We ran HSE06 on TiVB<sub>4</sub> in P6/mmm, No. 191 (1/1 SL) and found that its D(E) averaged from about 0.4 eV below to about 0.4 eV above E<sub>F</sub> is 0.256 states/eV per atom.

When Sr<sub>3</sub>CaRu<sub>4</sub>P<sub>4</sub> in I4mm, No. 107 is calculated with PBEsol, the D(E) averaged from about 0.4 eV below to about 0.4 eV above E<sub>F</sub> is 0.556 states/eV per atom, the Hill-averaged shear modulus G<sub>H</sub> is 34.54 GPa, the E<sub>VRH</sub> is 81.78 GPa, the highest zone-center phonon frequency of the computed cell is 386.4 cm⁻¹, the ν<sub>H</sub> is 0.184 and the polycrystalline longitudinal sound velocity is 4.195 km/s.

We ran rVV10 on SnAs<sub>4</sub>Se<sub>7</sub> in P-3m1, No. 164 (with the lattice vectors of SnSb<sub>4</sub>Se<sub>7</sub>) and found that its D(E) averaged from about 0.4 eV below to about 0.4 eV above E<sub>F</sub> is 0.313 states/eV per atom.

When VNi<sub>5</sub> in P-1, No. 2 is calculated with LDA (VWN), the D(E) averaged from about 0.4 eV below to about 0.4 eV above E<sub>F</sub> is 1.124 states/eV per atom.

When ScTiFe<sub>2</sub>Re<sub>2</sub> in Imm2, No. 44 is calculated with PBEsol+SOC, the D(E) averaged from about 0.4 eV below to about 0.4 eV above E<sub>F</sub> is 1.020 states/eV per atom, the largest on-site spin moment is 1.687 μ_B and the max. abs. orbital moment on a single atom is 0.062 μ_B.

When Hf<sub>2</sub>ZrIr<sub>6</sub>Pt<sub>3</sub> in C2/m, No. 12 (-1.5% isotropic strain within the (001) plane) is calculated with PBEsol, the D(E) averaged from about 0.4 eV below to about 0.4 eV above E<sub>F</sub> is 0.490 states/eV per atom, the strain energy is 14.60 meV atom⁻¹ and the mean in-plane normal stress in the tension-positive convention is -10.58 GPa.

We ran HSE06 on Zr<sub>5</sub>MoC<sub>2</sub>N<sub>4</sub> in P-6m2, No. 187 and found that its D(E) averaged from about 0.4 eV below to about 0.4 eV above E<sub>F</sub> is 0.279 states/eV per atom.

When ZrTi<sub>2</sub>CuIn<sub>2</sub> in I4/mmm, No. 139 is calculated with HISS, the D(E) averaged from about 0.4 eV below to about 0.4 eV above E<sub>F</sub> is 0.487 states/eV per atom.

We ran GAM on HfTiP in P4/nmm, No. 129 and found that its D(E) averaged from about 0.4 eV below to about 0.4 eV above E<sub>F</sub> is 0.524 states/eV per atom.

We ran rev-vdW-DF2 on VHg<sub>2</sub> in I4/mmm, No. 139 and found that its D(E) averaged from about 0.4 eV below to about 0.4 eV above E<sub>F</sub> is 0.772 states/eV per atom and its largest on-site spin moment is 0.266 μ_B.

When Ta<sub>6</sub>Zn<sub>2</sub>AlIn<sub>3</sub> in I4mm, No. 107 is calculated with r²SCAN+D3(BJ)+SOC, the D(E) averaged from about 0.4 eV below to about 0.4 eV above E<sub>F</sub> is 0.362 states/eV per atom.

We ran HISS on MgScWO4 in Imma and found that its D(E) averaged from about 0.4 eV below to about 0.4 eV above E<sub>F</sub> is 0.199 states/eV per atom.

When VPd<sub>2</sub>Cu in I4/mmm, No. 139 is calculated with r2SCAN, the D(E) averaged from about 0.4 eV below to about 0.4 eV above E<sub>F</sub> is 0.671 states/eV per atom and the largest on-site spin moment is 1.872 μ_B.

We ran PBEsol+SOC on V<sub>2</sub>Fe<sub>3</sub>Al in P4/mmm, No. 123 and found that its D(E) averaged from about 0.4 eV below to about 0.4 eV above E<sub>F</sub> is 0.888 states/eV per atom, its largest on-site spin moment is 0.853 μ_B and its max. abs. orbital moment on a single atom is 0.009 μ_B.

We ran HISS on In<sub>3</sub>Te<sub>2</sub>S<sub>2</sub> in C2/m, No. 12 and found that its D(E) averaged from about 0.4 eV below to about 0.4 eV above E<sub>F</sub> is 0.193 states/eV per atom.

When VZr2Se3S3 in P1 is calculated with rVV10, the D(E) averaged from about 0.4 eV below to about 0.4 eV above E<sub>F</sub> is 0.450 states/eV per atom, the near-E<sub>F</sub> spin polarization is 76.76 %, the Hill-averaged shear modulus G<sub>H</sub> is 21.64 GPa, the E<sub>VRH</sub> is 54.30 GPa, the highest zone-center phonon frequency of the computed cell is 310.6 cm⁻¹ and the largest on-site spin moment is 1.130 μ_B.

When Ca<sub>4</sub>YScTe<sub>6</sub> in C2/m, No. 12 is calculated with WC, the D(E) averaged from about 0.4 eV below to about 0.4 eV above E<sub>F</sub> is 0.462 states/eV per atom.

When BaSrMg<sub>2</sub>Zn<sub>4</sub>Ge<sub>4</sub> in C2/m, No. 12 is calculated with PBEsol, the D(E) averaged from about 0.4 eV below to about 0.4 eV above E<sub>F</sub> is 0.233 states/eV per atom, the highest zone-center phonon frequency of the computed cell is 235.7 cm⁻¹ and the energy relative to the composition-weighted average of SrMgZn<sub>2</sub>Ge<sub>2</sub> and BaMgZn<sub>2</sub>Ge<sub>2</sub> in their P-3m1 forms is 3.480 meV atom⁻¹.

We ran r2SCAN on Si5C in P-6m2 (-2% uniaxial strain along [1-100]) and found that its D(E) averaged from about 0.4 eV below to about 0.4 eV above E<sub>F</sub> is 0.110 states/eV per atom, its strain energy is 3.146 meV atom⁻¹ and its uniaxial stress σ (positive in tension) is -3.156 GPa.

We ran AM05 on Y<sub>6</sub>Sb<sub>3</sub>Te<sub>2</sub>Se in C2/m, No. 12 and found that its D(E) averaged from about 0.4 eV below to about 0.4 eV above E<sub>F</sub> is 0.403 states/eV per atom.

When W<sub>2</sub>NbMo in P-1, No. 2 is calculated with r2SCAN, the D(E) averaged from about 0.4 eV below to about 0.4 eV above E<sub>F</sub> is 0.425 states/eV per atom, the highest zone-center phonon frequency of the computed cell is 270.4 cm⁻¹ and the energy relative to the composition-weighted average of WMo and WNb in their P21/m forms is -47.95 meV atom⁻¹.

We ran PBEsol on BaY3Al8 in P3m1 and found that its D(E) averaged from about 0.4 eV below to about 0.4 eV above E<sub>F</sub> is 0.543 states/eV per atom.

When VZr2S6 in P-31m is calculated with rVV10, the D(E) averaged from about 0.4 eV below to about 0.4 eV above E<sub>F</sub> is 0.446 states/eV per atom, the near-E<sub>F</sub> spin polarization is 84.43 % and the largest on-site spin moment is 1.037 μ_B.

When AgPS in Pnma, No. 62 (at 3 GPa) is calculated with LDA, the D(E) averaged from about 0.4 eV below to about 0.4 eV above E<sub>F</sub> is 0.076 states/eV per atom.

We ran mBEEF on Si<sub>4</sub>CGe<sub>3</sub> in Amm2, No. 38 and found that its D(E) averaged from about 0.4 eV below to about 0.4 eV above E<sub>F</sub> is 0.067 states/eV per atom.

When SrAg<sub>3</sub>AlGa in P6<sub>3</sub>/mmc, No. 194 is calculated with PBEsol (remark: doubtful), the D(E) averaged from about 0.4 eV below to about 0.4 eV above E<sub>F</sub> is 0.431 states/eV per atom.

When SrCdCu<sub>4</sub>O<sub>6</sub> in Pmm2, No. 25 (+2.4% isotropic strain within the (001) plane) is calculated with AM05+U, the D(E) averaged from about 0.4 eV below to about 0.4 eV above E<sub>F</sub> is 0.302 states/eV per atom.

When CaLaMg<sub>4</sub>As<sub>4</sub> in C2/m, No. 12 is calculated with r2SCAN, the D(E) averaged from about 0.4 eV below to about 0.4 eV above E<sub>F</sub> is 0.255 states/eV per atom and the energy relative to the composition-weighted average of CaMg<sub>2</sub>As<sub>2</sub> and LaMg<sub>2</sub>As<sub>2</sub> in their P-3m1 forms is 17.75 meV atom⁻¹.

We ran PBEsol on TiVPd8 in P4/m and found that its D(E) averaged from about 0.4 eV below to about 0.4 eV above E<sub>F</sub> is 0.987 states/eV per atom, its near-E<sub>F</sub> spin polarization is 0.66 % and its energy relative to the composition-weighted average of TiPd<sub>4</sub> and VPd<sub>4</sub> in their I4/m forms is 3.123 meV atom⁻¹.

We ran r2SCAN on Rh<sub>4</sub>NiPtAl<sub>6</sub> in I4/mmm, No. 139 and found that its D(E) averaged from about 0.4 eV below to about 0.4 eV above E<sub>F</sub> is 0.409 states/eV per atom, its highest zone-center phonon frequency of the computed cell is 376.7 cm⁻¹ and its energy relative to the composition-weighted average of Rh<sub>2</sub>NiAl<sub>3</sub> and Rh<sub>2</sub>PtAl<sub>3</sub> in their P4/mmm forms is -2.820 meV atom⁻¹.

We ran LDA on BaCu<sub>3</sub>O<sub>4</sub> in Cmmm, No. 65 and found that its D(E) averaged from about 0.4 eV below to about 0.4 eV above E<sub>F</sub> is 0.380 states/eV per atom and its largest on-site spin moment is 0.000 μ_B.

We ran LDA on Hf<sub>4</sub>RhZn in P4/mmm, No. 123 and found that its D(E) averaged from about 0.4 eV below to about 0.4 eV above E<sub>F</sub> is 0.666 states/eV per atom.